Within r2SCAN, the 90 O atoms in a-InGaZnO (In:Ga:Zn = 2:1:3) (no defects, quench #3) (remark: not checked against measurements; a learned potential made the glass) is found to have a σ of the initial-state O 1s CLS over atoms of 0.30 eV, a min. O 1s ΔE$_{B}$ (initial state, vs. mean) of -0.66 eV and a maximum initial-state O 1s binding-energy shift relative to the mean over these atoms of 0.71 eV.